First-principles data

SnSe (100) (Pnma)/trigonal SiO$_{2}$ (10$\bar{1}$0) interface; r2SCAN+rVV10 with HSE06 band edges; valence band discontinuity ΔE$_{v}$ (positive if higher in the film): 4.12 eV; conduction band discontinuity ΔE$_{c}$ (positive if higher in the film): -2.77 eV
scheelite-type ZrGeO$_{4}$ (001)/orthorhombic Pb$_{3}$O$_{4}$ (100) interface; r2SCAN+rVV10 with HSE06 band edges; valence band discontinuity ΔE$_{v}$ (positive if higher in the film): -1.52 eV; conduction band discontinuity ΔE$_{c}$ (positive if higher in the film): 2.56 eV
cubic CdTe (100)/cubic BaS (100) interface; r2SCAN+rVV10 with HSE06 band edges; valence band discontinuity ΔE$_{v}$ (positive if higher in the film): 1.26 eV; conduction band discontinuity ΔE$_{c}$ (positive if higher in the film): -0.512 eV
P42/mnm GeO2(110) on F-43m AlAs(110); r2SCAN+rVV10 with HSE06 band edges; valence band discontinuity ΔE$_{v}$ (positive if higher in the film): -2.06 eV; conduction band discontinuity ΔE$_{c}$ (positive if higher in the film): -0.287 eV